Simulation summary

According to harmonic transition-state theory on r²SCAN+rVV10//rev-vdW-DF2, the dissociation of adsorbed BCl2 into adsorbed BCl and Cl on B-precovered Ru(0001) (23.6 B atoms per nm²) (supercell area of 1.02 nm²) (remark: the same calculation in rev-vdW-DF2 missed its lab check on clean surfaces' barriers; the layer has a lower arrangement that the search missed; the barrier may be too high, as the path starts above the reactants' lowest state; the surface itself rearranges; the layer rearranges into a lower form than its reference; the search may have missed a lower arrangement of the layer) has a log10 kf(200 °C) in s⁻¹ of 6.1, a log10 kf(300 °C) in s⁻¹ of 7.2 and a log10 kf(400 °C) in s⁻¹ of 8.0.

According to harmonic transition-state theory on optB88-vdW//rev-vdW-DF2, the reaction Mo(CH2CHCH2)Cp(CO)2* → MoCp(CO)2* + CH2CHCH2* on Mo(110) precovered with 4.6 H per nm² (supercell area of 1.75 nm²) (remark: the same calculation in rev-vdW-DF2 missed its lab check on clean surfaces' barriers; a bond is so stretched that an adsorbate may be little more than its pieces; an adsorbed state may be short-lived; only an estimate, as no saddle converged; may be too fast, as any rise to the separated fragments isn't counted) has a log10 kf(200 °C) in s⁻¹ of 11.4, a log10 kf(300 °C) in s⁻¹ of 11.6 and a log10 kf(400 °C) in s⁻¹ of 11.8.